Computed values

Within r²SCAN, cubic C [#227] (tensile loading in the [221] direction, uniaxial stress state) is found to have a strain energy (at 1% tensile strain) of 2.0 meV/atom, a strain energy (at 2.5% tensile strain) of 12.5 meV/atom, a strain energy (at 5% tensile strain) of 47.3 meV/atom, a strain energy (at 7.5% tensile strain) of 100.3 meV/atom, a strain energy (at 10% tensile strain) of 166.9 meV/atom and a strain energy (at 12.5% tensile strain) of 242.6 meV/atom.
Within r2SCAN ΔSCF on HSE06 geometries, a Hf atom (bonded to 6 O at 2.01 to 2.28 Å; 4.3 Å into the amorphous HfO2 from the interface) in a stack of HfO2 film on the In-terminated InAs(001) substrate (remark: atoms' shifts narrowly missed their lab check; one small model of the interface; the frozen core made Hf's shifts 21% too large in test molecules) is found to have a core-level Hf 4f binding-energy shift (relative to the mean line inside the amorphous HfO2) of 0.15 eV.
In on Si's site at the intrinsic stacking fault on (111) in cubic SiC [#216] (net charge -1, measured from its energy in the bulk on whichever side of the polar fault is lower in energy) was studied in HSE06 on r2SCAN geometries (VASP) (remark: not checked against measurements; uncertain by about 0.01 eV from the potential step across the fault), where its site energy (0.3 Å from the fault's middle towards the cation face, in hexagonal stacking) equals 0.038 eV and its site energy (2.2 Å from the fault's middle towards the anion face, in hexagonal stacking) equals -0.048 eV.
Within r²SCAN, the bcc W(110) / 7 atomic planes of Ta-terminated rock-salt TaN(111) / fcc Cu(111) junction (listed from the bottom up, matched at 10:9:12 surface cells, strained by up to 4.1%, each crystal's close-packed rows turned from the last one's by 0° then 29°) (remark: this method missed its lab check; an idealized interface; a lower structure may exist) is found to have a work of adhesion (between the lower W and the TaN) of 6.48 J/m² and a work of adhesion (between the TaN and the upper Cu) of 3.96 J/m².